First-principles data

DFT-LDA run on rhombohedral ordered InP₀.₅Sb₀.₅ (R3̄m) (remark: without LO-TO splitting) finished: highest phonon wavenumber at q = 0 (without LO–TO splitting) = 188 cm^-1
revTPSS run on orthorhombic SnHg₂Zn₂S₅ (Imm2) finished: calculated bandgap = 0.73 eV
CHGNet 0.3.0 (machine-learned potential) run on CuFeC2O6 (R-3) finished: cell volume per atom = 9.9 Å3/atom
DFT (r2SCAN) run on rhombohedral ordered Cd₀.₅Zn₀.₅SiO₃ (R3), biaxial ε∥ = +1.5%, (0001) plane (remark: doubtful) finished: harmonic average of the effective mass of holes over crystal directions = 2.232 m₀
DFT (r2SCAN) run on Co2Ni2GeSi3 (Pm), on the lattice of Pt2Ni2GeSi3 finished: electronic density of states near the Fermi level (within about 0.2 eV) = 0.347 states/eV per atom
RPBE run on In3ScO6 (R3) (remark: doubtful) finished: harmonic average of the effective mass of holes over crystal directions = 2.063 m₀
HSE03 run on tetragonal YScInN₃ (I4mm), biaxial ε∥ = -1%, (100) plane finished: calculated bandgap = 1.46 eV
DFT (PBEsol) run on orthorhombic zirconium orthogermanate (ZrGeO₄) (Cmmm), +3% [100] uniaxial strain, lateral dimensions fixed finished: frequency of the lowest Γ-point optical mode (negative values denote imaginary frequencies) = 145.7 cm^-1
DFT (r2SCAN) run on tetragonal Ba₂PbTiO₆ (P4mm) finished: calculated bandgap = 1.18 eV
GFN1-xTB (tight binding) run on trigonal ordered Si₀.₂₅Ge₀.₇₅ (P3m1), biaxial ε∥ = +3%, (0001) plane finished: calculated bandgap = 0.00 eV
DFT (PBE) run on 10H-zinc(II) sulfide, -2.4% strain applied along the [0001] axis finished: calculated bandgap = 1.99 eV; vs measured: unstrained ZnS (β (cubic)): band gap 3.6 eV (direct)
GW (G0W0@PBE) run on w-aluminium nitride, biaxial ε∥ = +1%, (0001) plane finished: calculated bandgap = 5.42 eV; vs measured: unstrained AlN (2H, P63mc): band gap 6.2 eV (300 K)